Calculations on a dilute In solute in MnGaGe (P4/nmm) with r²SCAN (remark: it replaces Ga) yield a dissolution enthalpy under solute-saturated conditions of 0.19 eV and a relaxation volume ΔV_rel of 9.2 Å³ per solute atom.
With r²SCAN, we obtain for a dilute Cu impurity in inverse perovskite Sc3InN (remark: it replaces In) a dissolution enthalpy under solute-saturated conditions of -0.04 eV and a relaxation volume ΔV_rel of -5.7 Å³ per solute atom.
Calculations on a dilute Ni impurity in eta-AuSn4 (Ccce, no. 68) with r²SCAN (remark: it replaces Au) yield a dissolution enthalpy under solute-saturated conditions of 0.08 eV and a relaxation volume ΔV_rel of -12.2 Å³ per solute atom.
Calculations on a dilute Pt impurity in Cu3Sn (P63/mmc, no. 194) with r²SCAN (remark: it replaces Cu) yield a dissolution enthalpy under solute-saturated conditions of 0.51 eV and a relaxation volume ΔV_rel of 3.9 Å³ per solute atom.
With r²SCAN, we obtain for a dilute Sr impurity in Ti3NbN4 (Pm-3m, no. 221) (remark: it replaces Ti) a dissolution enthalpy under solute-saturated conditions of 2.81 eV and a relaxation volume ΔV_rel of 11.8 Å³ per solute atom.
With r²SCAN, we obtain for a dilute Ta solute on Hf's site in AlB2-type HfB2 (P6/mmm) a dissolution enthalpy under solute-saturated conditions of 0.04 eV and a relaxation volume ΔV_rel of -2.7 Å³ per solute atom.
Calculations on a dilute Mg solute in SrPd2Sb2 (P4/nmm) with r²SCAN (remark: it replaces Sb) yield a dissolution enthalpy under solute-saturated conditions of 0.03 eV and a relaxation volume ΔV_rel of -6.4 Å³ per solute atom.
With r²SCAN, we obtain for a dilute Cu solute in Ti3Rh2In3 (P-62m) (remark: it replaces Rh) a dissolution enthalpy under solute-saturated conditions of 0.21 eV and a relaxation volume ΔV_rel of -0.8 Å³ per solute atom.